Sr2Tc2Ge2N [C2/m, No. 12] / r²SCAN / mean Bader effective charge QB of Sr 1.39 e / mean Bader effective charge QB of Tc 0.10 e / mean Bader effective charge QB of Ge -0.80 e / mean Bader effective charge QB of N -1.36 e
Ba2BiScO5 [Cmc21, No. 36] / r²SCAN / ρ_calc 6.61 g cm⁻³
Ti4Mo2Al3C3 [C2/c, No. 15] / r²SCAN / formation energy per atom -0.66 eV atom⁻¹
Y3Ni5Si [Imma, No. 74] / r²SCAN / density of states at the Fermi level 0.58 per eV per atom